First-principles data

1. wurtzite ZnO (P63mc): r2SCAN cell length a 3.236 Å, lattice constant c 5.210 Å [experiment: a = 3.249, c = 5.207 Å (wurtzite, 298 K, natural zincite)]
2. cubic potassium (Im-3m): r2SCAN+D4 cell length a 5.326 Å [experiment: a = 5.225 Å (bcc, 0 K)]